BiF6Li [No. 148]; HSE06 hybrid DFT; computed band gap: 5.2 eV
AuKTe [No. 51], gap: HSE06, wavelength: 589, thickness: 500; r²SCAN+rVV10 with independent particles and HSE06's gap, at long wavelengths; long-wavelength refractive index (IPA): 2.41; Δn(ω→0) in the IPA: 0.702
CuLi2O4Tm [No. 12]; r2SCAN meta-GGA; ρ: 6.21 g/cm³; E_hull (compound itself excluded from the hull): 82 meV/atom
AgNaS4Y2 [No. 10]; r2SCAN meta-GGA; clamped-ion dielectric permittivity ε(∞): 5.72; min. optical phonon freq.: 20 1/cm; frequency of the highest optical mode at the Γ point (LO–TO splitting included): 322 1/cm; partial-Hessian vibrational wavenumber of Ag (other atoms frozen): 37 1/cm
BiLi7O6 [No. 160]; DD-r²SCANH with spin-orbit coupling; energy by which the lowest direct gap exceeds the band gap with the DD-r2SCANH functional: 0.14 eV
rock-salt LaSe [Fm-3m]; phonons alone in r²SCAN, at 300 K; r2SCAN electron mean free path at 300 K: 5.8 nm
Cl2Li5N [No. 166]; r²SCAN+rVV10; E_form: -1.3 eV atom⁻¹
Br2I2In3Tl [No. 25]; r²SCAN+rVV10; m*_DOS,e: 0.42 m_0; lightest principal electron mass: 0.17 m_0; effective electron mass m_n* in the direction of largest mass: 0.43 m_0; vertical energy gap from the conduction band edge to the next band up: 0.76 eV; DOS effective mass m_d* for holes: 0.80 m_0; hole effective mass in the lightest direction: 0.15 m_0
CuHf2Sb3 [No. 115]; phonons alone in r²SCAN, at 300 K; r2SCAN electron mean free path at 300 K: 4.7 nm
Br4CeCl2Li2 [No. 12]; r²SCAN+rVV10; ρ: 3.69 g/cm³; E_hull (compound itself excluded from the hull): 42 meV/atom; cohesive energy of the solid: 3.67 eV atom⁻¹
AlCOSc [No. 156], start: r²SCAN; GW (G0W0@r²SCAN); computed band gap: 2.4 eV
LiNbO3-type O3TiZn; DD-r²SCANH with spin-orbit coupling; computed band gap: 5.0 eV [lab value: O3TiZn (R-3): band gap 3.1 eV]
La2Yb [P-3m1]; r2SCAN meta-GGA; E_form: 0.0 eV atom⁻¹
C4UZr3 [No. 139]; r2SCAN meta-GGA; r2SCAN electron-phonon resistivity at 300 K in the lowest-resistivity direction: 15.50 μΩ·cm
Au2BaS4Ti [No. 23]; HSE06 hybrid DFT; computed minimum vertical gap between the valence and conduction bands: 1.52 eV
CrN2Nb [No. 194]; HSE06 hybrid DFT; computed minimum vertical gap between the valence and conduction bands: 0.06 eV